PBEsol gives TiMo<sub>2</sub>Cr (P4/mmm) an elastic Debye temperature of 425.5 K.